Computed values

reaction of the HF2⁻ anion with Ge(OH)3–OGe(OH)3 (model compound for GeO2) that cleaves the Ge–O linkage in water, 1 further explicit water, etchant at 1 mol/L, associative path by PBE0-D3(BJ)/SMD//B3LYP-D4 (remark: this method missed its lab check; with so few waters the separated reactants lie too high, so the etchant seems too reactive) → relative Gibbs energy of the pre-reactive complex (25 °C, separated reactants as zero) -8.2 kJ/mol, relative Gibbs energy of TS1 (Ge-F formation, 25 °C, separated reactants taken as zero) 15.1 kJ/mol, Gibbs energy change from the separated reactants to the first intermediate (adduct) at 25 °C 6.3 kJ/mol, second-intermediate free energy referenced to the free reactants (adduct, 25 °C) 11.1 kJ/mol, TS3 free energy vs. free reactants (Ge-O bond rupture, 25 °C) 19.3 kJ/mol, free energy of the product complex with respect to the isolated reactants at 25 °C -18.9 kJ/mol
Ge-H bond cleavage in Ge(GeH3)(SiH3)2-H (SiGe cluster model) by aqueous HF2⁻, 3 further explicit waters, etchant at 1 mol/L, direct path with no adduct by ωB97M-V/SMD//B3LYP-D4 (remark: this method missed its lab check) → relative Gibbs energy of the pre-reactive complex (25 °C, separated reactants as zero) 30.0 kJ/mol, free energy barrier measured from the isolated reactants at 25 °C for forming Ge–F and breaking Ge–H with H transfer 137.0 kJ/mol, free energy of the product complex with respect to the isolated reactants at 25 °C 25.6 kJ/mol
HO2⁻ oxidation of the Si–C bond of the low-k organosilicate model cluster Si(OSiH3)2(OH)–CH3 in water, 3 further explicit waters, etchant at 1 mol/L, multistep oxidation by ωB97M-V/C-PCM//B3LYP-D4 (remark: this method missed its lab check) → relative Gibbs energy of the pre-reactive complex (25 °C, separated reactants as zero) -10.5 kJ/mol, relative Gibbs energy of TS1 (Si-O formation, 25 °C, separated reactants taken as zero) 31.6 kJ/mol, G_rel of the intermediate (adduct, 25 °C, separated reactants as reference) 15.7 kJ/mol, free energy of the product complex with respect to the isolated reactants at 25 °C -346.8 kJ/mol
aqueous cleavage of the Ti-N bond of Ti(OOH)(OH)2-NHTi(OH)3 (a cluster model of titanium nitride in peroxide) by HF, 3 further explicit waters, etchant at 1 mol/L, a path on which the metal first binds the new group by r2SCAN-D4/SMD//B3LYP-D4 (remark: this method missed its lab check; includes the metal's uptake of water; the metal may hold too few waters; forms with a further bridge, which can be much lower, were left out) → relative Gibbs energy of the pre-reactive complex (25 °C, separated reactants as zero) -18.0 kJ/mol, relative Gibbs energy of TS1 (Ti-F formation, 25 °C, separated reactants taken as zero) -3.7 kJ/mol, ΔG(INT) relative to isolated reactants (bond unbroken, new metal-bound group other than H₂O, T = 25 °C) -27.8 kJ/mol, Gibbs free energy of TS2 (Ti–N bond cleavage) relative to the separated reactants at 25 °C -22.9 kJ/mol, free energy of the product complex with respect to the isolated reactants at 25 °C -121.8 kJ/mol